Simulation summary

[Co(C2H7NO)(H2O)4]²⁺ complex in water, octahedral, quartet, ligand bound by 1 alcohol OH and 1 amine N, protonated at coordinated alcohol O; ligand, in any protonation state: ethanolamine / B3LYP-D4/C-PCM with 12 explicit outer waters / mean Co–N_amine distance 2.127 Å / mean bond length from Co to the ligand's alcohol OH 2.172 Å / average Co–Ow bond distance 2.158 Å / number of solute–H···OH₂ hydrogen bonds to the outer waters 10 / number of hydrogen bonds donated to the solute by outer-shell water molecules 4
aqueous [Co(C3H6NO2)(H2O)4]⁺, octahedral, quartet, ligand bound by 1 amine N and 1 carboxyl O; ligand, in any protonation state: β-alaninate / B3LYP-D4/C-PCM with 12 explicit outer waters / mean Co–N_amine distance 2.130 Å / dav(Co–O_carboxyl) 2.132 Å / average Co–Ow bond distance 2.152 Å / number of solute–H···OH₂ hydrogen bonds to the outer waters 9 / number of hydrogen bonds donated to the solute by outer-shell water molecules 5
aqueous [Co(C2H8N2)(OH)(H2O)3]⁺ ion, octahedral, quartet, ligand bound by 2 amine N; ligand, in any protonation state: ethylenediamine / B3LYP-D4/C-PCM with 12 explicit outer waters / mean Co–N_amine distance 2.162 Å / average Co–O(hydroxide) bond length 2.031 Å / average Co–Ow bond distance 2.218 Å / number of solute–H···OH₂ hydrogen bonds to the outer waters 7 / number of hydrogen bonds donated to the solute by outer-shell water molecules 4